[harmonic transition-state theory on rev-vdW-DF2] the reaction Mo(CO)3* → Mo(CO)2* + CO* on Mo/N-terminated β-Mo2N(001) (remark: this method missed its lab check on barriers; the saddle has no imaginary mode on a rigid slab): log10 of the forward rate constant in s⁻¹ (200 °C) = 10.1, log10 of the forward rate constant in s⁻¹ (300 °C) = 10.6, log10 of the forward rate constant in s⁻¹ (400 °C) = 10.9
[harmonic transition-state theory on RPBE//rev-vdW-DF2] the reaction HCOOH* → COOH* + H* on Mo(110) precovered with 10.7 O per nm², 1.12 nm² cell (remark: the layer rearranges into a lower form than its reference; the layer has a lower arrangement that the search missed; the barrier may be far too high, as the path may not begin at the reactant's lowest pose; counts from the reactant's rearranged layer; the top may be too high, as its layer is in a higher form than the reactant's): log10 of the forward rate constant in s⁻¹ (200 °C) = 5.2, log10 of the forward rate constant in s⁻¹ (300 °C) = 6.5, log10 of the forward rate constant in s⁻¹ (400 °C) = 7.4, log10 of the backward rate constant in s⁻¹ (300 °C, per site at unit coverages) = 0.4
[harmonic transition-state theory on r2SCAN+rVV10//rev-vdW-DF2] dissociation of adsorbed AlHBr into adsorbed AlH and Br on the Al/Sc-terminated Al3Sc(111) surface (remark: the same calculation in rev-vdW-DF2 missed its lab check on barriers): log10 of the forward rate constant in s⁻¹ (200 °C) = 10.2, log10 of the forward rate constant in s⁻¹ (300 °C) = 10.7, log10 of the forward rate constant in s⁻¹ (400 °C) = 11.0, log10 of the backward rate constant in s⁻¹ (300 °C, per site at unit coverages) = 9.5
[harmonic transition-state theory on rev-vdW-DF2] *SiClI3 → *SiClI2 + *I on C54-TiSi2(111) (Si-terminated) (remark: this method missed its lab check on barriers): log10 of the forward rate constant in s⁻¹ (200 °C) = 11.6, log10 of the forward rate constant in s⁻¹ (300 °C) = 11.9, log10 of the forward rate constant in s⁻¹ (400 °C) = 12.0, log10 of the backward rate constant in s⁻¹ (300 °C, per site at unit coverages) = 0.8, log10 of the reaction probability per collision from the gas (300 °C) = -0.1
[harmonic transition-state theory on RPBE//rev-vdW-DF2] reaction Ru(cymene)(tmm)* + O* → Ru(tmm)* + cyclo[C(CH(CH3)2)CH(O)CHC(CH3)CHCH]* on Ru(0001), cymene: p-cymene, tmm: trimethylenemethane (remark: the path may rise further; only an estimate, as no saddle converged): log10 of the forward rate constant in s⁻¹ (200 °C, per site at unit coverages) = -4.4, log10 of the forward rate constant in s⁻¹ (300 °C, per site at unit coverages) = -1.1, log10 of the forward rate constant in s⁻¹ (400 °C, per site at unit coverages) = 1.1, log10 of the backward rate constant in s⁻¹ (300 °C, per site at unit coverages) = -6.7
[harmonic transition-state theory on r2SCAN+rVV10//rev-vdW-DF2] SiH3SiH2SiH2 dissociation into SiH3SiH2 and SiH2 on the Ni-terminated (100) surface of δ-Ni2Si (lattice axes b < a < c) (remark: the same calculation in rev-vdW-DF2 missed its lab check on barriers; an adsorbate has partly split; only an estimate, as no saddle converged): log10 of the forward rate constant in s⁻¹ (200 °C) = 7.3, log10 of the forward rate constant in s⁻¹ (300 °C) = 8.4, log10 of the forward rate constant in s⁻¹ (400 °C) = 9.1
[harmonic transition-state theory on r2SCAN+rVV10//rev-vdW-DF2] dissociation of adsorbed AlFI2 into adsorbed AlI2 and F on the Al/Ni-terminated NiAl(110) surface (remark: the same calculation in rev-vdW-DF2 missed its lab check on barriers; a bond is so stretched that an adsorbate may be little more than its pieces): log10 of the forward rate constant in s⁻¹ (200 °C) = 1.7, log10 of the forward rate constant in s⁻¹ (300 °C) = 3.7, log10 of the forward rate constant in s⁻¹ (400 °C) = 5.1
[harmonic transition-state theory on optB88-vdW//rev-vdW-DF2] reaction Rh(hfac)(CO)2* + O* → Rh(CO)2* + CF3C(O)2CHC(CF3)O* on Rh(111), hfac: hexafluoroacetylacetonate (remark: the same calculation in rev-vdW-DF2 missed its lab check on barriers; the saddle is only one stage's, and another may be higher; DFT didn't follow the whole path): log10 of the forward rate constant in s⁻¹ (200 °C, per site at unit coverages) = -1.7, log10 of the forward rate constant in s⁻¹ (300 °C, per site at unit coverages) = 0.8, log10 of the forward rate constant in s⁻¹ (400 °C, per site at unit coverages) = 2.5, log10 of the backward rate constant in s⁻¹ (300 °C, per site at unit coverages) = 10.2
[harmonic transition-state theory on rev-vdW-DF2] CHCOH(ads) → CCOH(ads) + H(ads) on the Ir(211) surface (remark: this method missed its lab check on barriers): log10 of the forward rate constant in s⁻¹ (200 °C) = 8.0, log10 of the forward rate constant in s⁻¹ (300 °C) = 8.9, log10 of the forward rate constant in s⁻¹ (400 °C) = 9.6, log10 of the backward rate constant in s⁻¹ (300 °C, per site at unit coverages) = 5.8, log10 of the reaction probability per collision from the gas (300 °C) = 0.0
[harmonic transition-state theory on rev-vdW-DF2] SiH2CH3(ads) → CH3(ads) + SiH2(ads) on mixed-terminated (Co/Si) CoSi2(110) (remark: this method missed its lab check on barriers): log10 of the forward rate constant in s⁻¹ (200 °C) = 0.5, log10 of the forward rate constant in s⁻¹ (300 °C) = 2.6, log10 of the forward rate constant in s⁻¹ (400 °C) = 4.1, log10 of the backward rate constant in s⁻¹ (300 °C, per site at unit coverages) = 5.4
[harmonic transition-state theory on rev-vdW-DF2] the reaction CH3OH* → CH2OH* + H* on Si-terminated tetragonal MoSi2(112) (remark: this method missed its lab check on barriers): log10 of the forward rate constant in s⁻¹ (200 °C) = -3.6, log10 of the forward rate constant in s⁻¹ (300 °C) = -0.8, log10 of the forward rate constant in s⁻¹ (400 °C) = 1.2, log10 of the backward rate constant in s⁻¹ (300 °C, per site at unit coverages) = -4.6, log10 of the reaction probability per collision from the gas (300 °C) = -11.4
[harmonic transition-state theory on r2SCAN+rVV10//rev-vdW-DF2] reaction CHNH2* → NH2* + CH* on Ru/Si-terminated CsCl-type RuSi(110) (remark: the same calculation in rev-vdW-DF2 missed its lab check on barriers): log10 of the forward rate constant in s⁻¹ (200 °C) = -2.1, log10 of the forward rate constant in s⁻¹ (300 °C) = 0.3, log10 of the forward rate constant in s⁻¹ (400 °C) = 2.1, log10 of the backward rate constant in s⁻¹ (300 °C, per site at unit coverages) = 1.0
[harmonic transition-state theory on RPBE//rev-vdW-DF2] MoO2Br2* + H* -> MoO2Br* + HBr* step on the Si-terminated Mo3Si(110) slab (remark: only an estimate, as no saddle converged): log10 of the forward rate constant in s⁻¹ (200 °C, per site at unit coverages) = 2.6, log10 of the forward rate constant in s⁻¹ (300 °C, per site at unit coverages) = 4.9, log10 of the forward rate constant in s⁻¹ (400 °C, per site at unit coverages) = 6.4, log10 of the backward rate constant in s⁻¹ (300 °C, per site at unit coverages) = 8.6
[harmonic transition-state theory on r2SCAN+rVV10//rev-vdW-DF2] dissociation of SiHN(C(CH3)(NCH(CH3)2))(CH(CH3)2)* into SiN(C(CH3)(NCH(CH3)2))(CH(CH3)2)* and H* on the Co(0001) surface (remark: the same calculation in rev-vdW-DF2 missed its lab check on barriers; its magnetic state may differ from rev-vdW-DF2's): log10 of the forward rate constant in s⁻¹ (200 °C) = 5.9, log10 of the forward rate constant in s⁻¹ (300 °C) = 7.0, log10 of the forward rate constant in s⁻¹ (400 °C) = 7.8, log10 of the backward rate constant in s⁻¹ (300 °C, per site at unit coverages) = 2.5
[harmonic transition-state theory on optB88-vdW//rev-vdW-DF2] the reaction Al(N(CH3)2)2F* → Al(N(CH3)2)F* + N(CH3)2* on Al/Co-terminated CoAl(110) (remark: the same calculation in rev-vdW-DF2 missed its lab check on barriers; the barrier may be far too high, as the path may not begin at the reactant's lowest pose): log10 of the forward rate constant in s⁻¹ (200 °C) = 5.3, log10 of the forward rate constant in s⁻¹ (300 °C) = 6.5, log10 of the forward rate constant in s⁻¹ (400 °C) = 7.4, log10 of the backward rate constant in s⁻¹ (300 °C, per site at unit coverages) = 7.6, log10 of the reaction probability per collision from the gas (300 °C) = 0.0
[harmonic transition-state theory on rev-vdW-DF2] dissociation of adsorbed CH3NC(CH3)NCH into adsorbed CH3NC(CH3)NC and H on the Co/Si-terminated CoSi(100) surface (remark: this method missed its lab check on barriers; the saddle has no imaginary mode on a rigid slab; a much lower path may exist): log10 of the forward rate constant in s⁻¹ (200 °C) = 2.4, log10 of the forward rate constant in s⁻¹ (300 °C) = 4.2, log10 of the forward rate constant in s⁻¹ (400 °C) = 5.5, log10 of the backward rate constant in s⁻¹ (300 °C, per site at unit coverages) = 7.6